Calculated properties

r2SCAN+rVV10 run on α-cristobalite SiO2(101) with 4.9 F per nm², ligand transfer F* + B(OCH3)3 → OCH3* + BF(OCH3)2, which hands OCH3 to a top Si atom (originally bonded to 3 O and 1 F), 1.63 nm² cell (remark: not checked against measurements) finished: adsorption energy before reaction (negative if bound) = -0.42 eV, reaction energy (from the separated reactants to the separated products) = 0.11 eV, reaction energy (from the separated reactants to the adsorbed products, before desorption) = -0.33 eV, desorption energy of the gaseous product = 0.44 eV
r2SCAN+rVV10 run on Si(110) with a single hydrogen atom chemisorbed on each first-layer silicon atom, etch step (*Si)(*SiH)2Si(OCH3) + HCl(g) → (*Si)(*SiH)SiCl(OCH3) + *SiH2 (HCl breaking the Si-Si chain bond), 1.25 nm² cell (remark: not checked against measurements) finished: adsorption energy before reaction (negative if bound) = -0.24 eV, reaction energy (from the separated reactants to the product) = 0.24 eV
ωB97M-V//r2SCAN+rVV10 with a CCSD(T) cluster correction run on F/NH-terminated β-Si3N4(0001) (6.0 F/nm², 6.0 NH/nm²), ligand transfer F* + AlCl(CH3)2 → Cl* + AlF(CH3)2, which hands Cl to a top Si atom (originally bonded to 3 N and 1 F), 1.50 nm² cell (remark: not checked against measurements) finished: adsorption energy before reaction (negative if bound) = -0.91 eV, reaction energy (from the separated reactants to the separated products) = 0.40 eV
HSE06-D3(BJ)//r2SCAN+rVV10 run on Ge(111) terminated with one F per outermost Ge atom, etch step (*Ge)GeF3 + Br2(g) → *GeBr + GeBrF3(g) (Br2 breaking the last Ge-Ge back bond; once the site has reacted with 2 F2), 1.25 nm² cell (remark: not checked against measurements; an adsorbed atom starts beneath the surface) finished: adsorption energy before reaction (negative if bound) = -0.27 eV, reaction energy (from the separated reactants to the separated products) = -1.78 eV